DFT results

Compound, System, Functional, Remark, Result
the reaction C2H5* → CH3* + CH2* on IrAl(110), -, non-spin-polarized r2SCAN+rVV10//rev-vdW-DF2 in VASP, the same calculation in rev-vdW-DF2 missed its lab check; these minima needn't be the lowest, "intrinsic forward barrier from the minimum immediately before the transition state 1.503 eV; reverse reaction barrier, Eb,rev, from the minimum reached by downhill relaxation from the TS to the product side 1.100 eV"
"initially bare TiN(100), after replacing 11.2 N per nm² by O", 0.71 nm² cell, r2SCAN+rVV10, the slab may be too thin, work function 2.41 eV; shift in work function (ΔΦ) caused by the surface modification -0.39 eV
amorphous SiO2 with 4.1 OH per nm², "reaction Ru(PhEt)(Et-chd) → Ru(PhEt)* + Et-chd (with further changes of bonds; Ru(PhEt)(Et-chd) = (1-ethyl-1,4-cyclohexadiene)(ethylbenzene)ruthenium), 1.45 nm² cell", optB88-vdW//r2SCAN+rVV10, r2SCAN+rVV10 missed its lab check on barriers; a higher saddle may lie on the way; a lower path may exist; one patch of a glass that a learned potential made; other bonds change too; the products lie above the transition state; the slab has a lower form, ETS − E(separated reactants) -0.02 eV
initially clean m-ZrO2(-111) after O → 2 Cl exchange at 6.8 O sites per nm², "reaction O(surface) + 2 HCl(g) → 2 Cl(surface) + H2O(g), 1.33 nm² supercell", r2SCAN+rVV10, "not checked against measurements; a rebuilt layer, which a real surface needn't reach", mean energy change of the reaction on going from zero to this coverage -0.88 eV; mean reaction energy between 5.3 nm⁻² and this coverage 0.12 eV
amorphous Si3N4 with 4.3 NH2 and 4.3 NH per nm², "reaction [C7H5O2]* + HfCl4 → Cl* + [C7H5O2]HfCl3 at a full inhibitor layer of benzoic acid (bound by PhCOOH + NH2* → C7H5O2* + NH3; 4.3 per nm²), less one molecule per cell,, 1.16 nm² cell", rev-vdW-DF2//r2SCAN+rVV10, not checked against measurements; its edge-sharing tetrahedra may be unusually reactive; one patch of a glass that a learned potential made; the slab has a lower form, "ETS − E(separated reactants) 1.41 eV; ETS − EIS, with the adsorbed state as initial state (IS) 1.92 eV; reaction energy with the products still adsorbed, referenced to the separated reactants 0.22 eV; overall reaction energy, separated reactants to separated products 0.27 eV"
dissociation of cyclo[C(CHCH3)CHCHCHCH]* into cyclo[C(CHCH2)CHCHCHCH]* and H* on the Ru/Si-terminated (110) slab of CsCl-type RuSi, -, rev-vdW-DF2, -, "length of the breaking C-H bond in the transition state 1.68 Å; imaginary frequency of the transition state (magnitude, rigid slab) 758 1/cm; net adsorbate charge at the transition state from Bader analysis -0.40 e; change in forward activation energy on including zero-point energy -0.15 eV"
O dangling bond (backed by one Si) with added H near the interface of SiO2 on Si(111), "4.2 Å deep in a-SiO2, measured from interface 1", HISS, one site in one model; shallow levels aren't counted; a lower structure may be missing, thermodynamically stable charge state across the entire band gap of Si 0.00 e
SiO2 on Si0.75Ge0.25(001) strained to the silicon lattice, "Si dangling bond (backed by two Si and one Ge, a model of the Pb1 centre) near the interface, 1.0 Å into the Si0.75Ge0.25 from interface 1, total charge 0, reaction: Si-H + H2O → Si-OH + H2", r2SCAN+rVV10, one path at one site in one model; the products have a lower arrangement; not checked against measurements, "activation energy for the reverse reaction, Ea,r 1.47 eV; ΔE = E_final − E_initial 0.59 eV"
Zn_i in amorphous LaAlO3, "ground-state site in each structural model, averaged over models", DD-PBE0 on r2SCAN geometries, not checked against measurements; a learned potential made the glass, ε(2+/0) − Ev 4.39 eV
Au adsorbed on free-standing monolayer 1T-SnSe2, -, HSE, not checked against measurements, binding energy of the free neutral atom to the sheet (positive if bound) 1.88 eV
bare C54-phase TiSi2(001), "HfCl4 adsorbed on a full inhibitor layer of acetylacetone (enol) (bound by Hacac → C5H7O2* + H*; 2.6 per nm²), less one molecule per cell,, surface cell area 1.57 nm²", transition-state theory on r2SCAN+rVV10, not checked against measurements; the slab has a lower form; with estimated vibrations, "Arrhenius activation energy Ea,des for desorption of the intact molecule, T = 250 °C 2.89 eV; log10 of the prefactor of molecular desorption in s⁻¹ at 250 °C 17.6; log10 k_des (k_des in s⁻¹) for desorption of the intact molecule at 150 °C -16.8; log10 k_des (k_des in s⁻¹) for desorption of the intact molecule at 250 °C -10.2; log10 k_des (k_des in s⁻¹) for desorption of the intact molecule at 350 °C -5.8"
"B-doped InGaZnO4 (R3m, 25% of Ga sites substituted, 3.1×10²¹ cm⁻³)", "crystal with Ga and Zn in separate layers, periodic array of neutral dopants, at the undoped r2SCAN lattice, site symmetry 3m, no spin-orbit coupling", TASK on r2SCAN geometries, not checked against measurements, host-band free-carrier count per dopant 0.00
amorphous In-Ga-Zn oxide (In:Ga:Zn = 2:1:2), "14 Ga atoms, defect-free, quenched sample 2", r²SCAN, not checked against measurements; a learned potential made the glass, "mean Ga 1s core-level binding-energy shift in the initial-state approximation for the 7 sites bonded to 4 O, with respect to the mean of all Ga sites 0.02 eV; mean Ga 1s core-level binding-energy shift in the initial-state approximation for the 7 sites bonded to 5 O, with respect to the mean of all Ga sites -0.02 eV"
O interstitial in amorphous In-Ga-Zn-O (In:Ga:Zn = 1:3:6), "at a site where it rests at charge 0 as a peroxide ion, with O bonded to Ga at 2.25 Å, In at 2.27 Å, and O bonded to Ga at 1.92 Å, Zn at 2.03 Å, Zn at 2.27 Å", HSE06 (relaxed in HSE06), "a learned potential made the glass; not checked against measurements, and a related check on crystals missed; one site in one model", Ec − ε(0/−) 0.66 eV; Ec − ε(−/2−) 1.23 eV; ε(0/2−) − Ev 1.73 eV; acceptor ionization energy (0/−) 2.01 eV; ε(−/2−) − Ev 1.44 eV
H interstitial in amorphous Ga-Zn-O (Ga:Zn = 1:1), average over samples, HSE06 (relaxed in HSE06) + transition-state theory with r2SCAN prefactors, "a learned potential made the glass; the activation energy is too high, to judge by measurements", "Ea of defect diffusion in charge state +1, 100–400 °C 1.19 eV"
amorphous In-Ga-Zn-O (In:Ga:Zn = 1:4:1), "O atom (of a hydroxyl; neighbours Ga at 1.86 Å (which has 4 O), Zn at 2.02 Å (5 O); H at 0.969 Å; 0.97 Å from the defect) at interstitial H (charge +1; as a hydroxyl; nearest metals Ga at 2.3 Å, Zn at 2.5 Å, Ga at 2.5 Å, Ga at 2.5 Å and Zn at 2.8 Å)", HSE06 ΔSCF on r2SCAN geometries, "a learned potential made the glass; without the cell's charged background, about 0.2 eV higher per unit of positive charge", "EB(O 1s) − ⟨EB(O 1s, defect-free film)⟩ 1.41 eV"